DFT (r2SCAN) predicts that Hf8Fe11Co4Zn [Pmm2, #25] has a mean atomic volume of 14.4 Å³ per atom. DFT (r2SCAN) gives AgMgPt2O6 [Cmmm] a degree of spin polarisation of a current flowing in the best direction of 0.0 %, a maximum altermagnetic spin splitting of 0.00 eV and a mean altermagnetic band splitting of 0.000 eV. r2SCAN+rVV10 predicts that GdLuCu2Se4 [P21/m, #11] has a largest atom-resolved magnetic moment of 6.97 Bohr magnetons, a saturation magnetisation μ_0M_s of 0.00 T and a ferromagnetic stabilization energy relative to the lowest competing magnetic order of -2 meV per magnetic atom. DFT (r2SCAN) gives LuAuGe [F-43m, #216] a crystal density of 11.28 g cm⁻³, an energy above the lowest-energy combination of other phases of 40 meV atom⁻¹ and an E_coh per atom of 4.66 eV per atom.